* vacuum-separated Hf0.5Zr0.5O2 (101) slab containing 6 cation planes and constructed from the tetragonal structure (space group P42/nmc), Miller indices for a 3.6 × 3.6 × 5.2 Å cell, alternating Hf and Zr planes, unpassivated, 2 Nd_Hf + 1 V_O per 45 Å² cell, dopants in the surface cation layer: PBEsol on r2SCAN+rVV10 geometries (remark: not checked against measurements; the doped film is only metastable) neodymium dissolution energy (hexagonal Nd2O3 in, monoclinic HfO2 out) -1.038 eV per Nd, dopant-induced shift in the vacuum-level step ΔE_vac (dopant side minus far side) -0.28 eV
* a free-standing (110) film of 6 cation layers cut from rutile (P42/mnm) TiO2, 2×1 cell, bare, doped with 2 Nd for Ti and 1 O vacancy per 38 Å² cell, dopants in the middle layers: LDA on r2SCAN+rVV10 geometries (remark: not checked against measurements) solution energy (taking up hexagonal Nd2O3 and giving off rutile TiO2) 0.668 eV per Nd, abs. change in face-to-face E_vac offset (doped vs. undoped) 0.45 eV